| crystal | system | theory | remark | insertion energy of the intact molecule from the gas phase to a site beside the bond in the empty glass [eV] |
|---|---|---|---|---|
| amorphous SiBCN with 8 at.% H (Si$_{28}$B$_{24}$N$_{54}$C$_{8}$H$_{10}$ model) | reaction Si-N + NH3 → Si-NH2 + H-N of one molecule with one Si-N bond, one typical site: 1.74 Å bond, attacked Si with 4 N neighbors, leaving N with 1 B and 2 Si neighbors, angles to the bond 116° and 121° | r²SCAN+rVV10 | not checked against measurements; the glass is a bond-switching model; other bonds change too; this glass's gap and easiest reactions may be those of defects | 0.37 |
| FSG (SiOF) with 7 at.% F (modeled as Si$_{36}$F$_{8}$O$_{68}$) | reaction Si-F + NH3 → Si-NH2 + HF of one molecule with one Si-F bond, evaluated at one typical 1.58 Å bond, with the attacked Si centre forming one Si–F bond (1.58 Å) and three Si–O bonds (1.60, 1.62, 1.62 Å), and the displaced F linked to 1 Si | PBE0-D3(BJ) on r²SCAN+rVV10 geometries | not checked against measurements; the glass is a bond-switching model | -0.40 |
| non-crystalline Ta$_{3}$N$_{5}$ | reaction Ta-N + H2O → Ta-OH + H-N of one molecule with one Ta-N bond, for a single typical 2.09 Å bond, target Ta 5-fold coordinated by N, leaving N 4-fold by Ta at 97°, 99° and 148° to the bond | PBE0-D3(BJ) on r²SCAN+rVV10 geometries | not checked against measurements; a learned potential made the glass; other bonds change too; the search is unsure in glasses with a metal | -0.60 |
| non-crystalline ZrSiO$_{4}$ | reaction Zr-O + H2O → Zr-OH + H-O of one molecule with one Zr-O bond, attack on the Zr of an ZrO5 unit at one 2.07 Å bond chosen for a low saddle point, leaving O shared by 3 Zr at 99° and 155° to that bond | rev-vdW-DF2 on r²SCAN+rVV10 geometries | not checked against measurements; a learned potential made the glass; other bonds change too; the search is unsure in glasses with a metal | -1.15 |
| non-crystalline AlN | reaction Al-N + NH3 → Al-NH2 + H-N of one molecule with one Al-N bond, single 1.86 Å bond chosen for low E$_{TS}$, 4 N around the attacked Al and 4 Al around the leaving N, whose other bonds make 86°, 107° and 162° with this one | r²SCAN on r²SCAN+rVV10 geometries | not checked against measurements; a learned potential made the glass; other bonds change too; the search is unsure in glasses with a metal | 0.21 |
| amorphous SiN:H network in which H makes up 20% of the atoms (Si$_{44}$N$_{62}$H$_{26}$ cell) | reaction Si-H + CH3OH → Si-OCH3 + H2 of one molecule with one Si-H bond, evaluated at one typical 1.47 Å bond, with the attacked Si centre forming one Si–H bond (1.47 Å) and three Si–N bonds (1.70, 1.73, 1.78 Å), and the displaced H linked to 1 Si | PBE0-D3(BJ) on r²SCAN+rVV10 geometries | not checked against measurements; the glass is a bond-switching model | 0.34 |
| ordinary-density a-SiO$_{2}$ constructed with a bond-switching algorithm | reaction Si-O + NH3 → Si-NH2 + H-O of one molecule with one Si-O bond, at a typical Si–O–Si linkage of 132°, breaking bond 1.61 Å, target Si bonded to 4 O, leaving O to 2 Si | r²SCAN on r²SCAN+rVV10 geometries | not checked against measurements; the glass is a bond-switching model | -0.03 |
| hydrogenated amorphous silicon carbonitride (SiCN:H) with 39% H (modelled as Si36N22C28H54) | reaction Si-CH3 + CH3OH → Si-OCH3 + CH4 of one molecule with one Si-CH3 bond, at one 1.86 Å bond picked for a low transition state, with the attacked Si bonded to 2 N and 2 C, and the leaving C to 3 H and 1 Si at angles of 110°, 111° and 112° to the bond | rev-vdW-DF2 on r²SCAN+rVV10 geometries | not checked against measurements; the glass is a bond-switching model | -0.43 |
| non-crystalline HfSiO$_{4}$ | reaction Si-O + H2 → Si-H + H-O of one molecule with one Si-O bond, at a typical Si–O–Si linkage of 136°, breaking bond 1.61 Å, target Si bonded to 4 O, leaving O to 2 Si | r²SCAN on r²SCAN+rVV10 geometries | not checked against measurements; a learned potential made the glass; the search is unsure in glasses with a metal | 0.07 |
| amorphous organosilicate dielectric (SiCOH) with a CH$_{2}$ bridge fraction of 0.25 (model composition Si$_{32}$C$_{16}$O$_{48}$H$_{32}$) | reaction Si-C + H2O → Si-OH + H-C of one molecule with one Si-C bond, one representative site, d(Si–C) = 1.86 Å, attacked Si bound to 3 O + 1 C, leaving C to 2 H + 2 Si, ∠Si–C–X = 106°, 109°, 117° | r²SCAN on r²SCAN+rVV10 geometries | not checked against measurements; the glass is a bond-switching model | -0.28 |
| hydrogenated amorphous silicon carbide (SiC:H) with 42% H (modelled as Si40C44H60) | reaction Si-CH3 + H2 → Si-H + CH4 of one molecule with one Si-CH3 bond, at one 1.86 Å bond picked as typical, with the attacked Si bonded to 4 C, and the leaving C to 3 H and 1 Si at angles of 107°, 113° and 114° to the bond | r²SCAN+rVV10 | not checked against measurements; the glass is a bond-switching model | -0.03 |
| amorphous Y2Si2O7 | reaction Si-O + H2O → Si-OH + H-O of one molecule with one Si-O bond, at one 1.64 Å bond picked as typical, with the attacked Si bonded to 4 O, and the leaving O to 1 Si and 2 Y at angles of 97° and 124° to the bond | PBE0-D3(BJ) on r²SCAN+rVV10 geometries | not checked against measurements; a learned potential made the glass; other bonds change too; the search is unsure in glasses with a metal | 0.09 |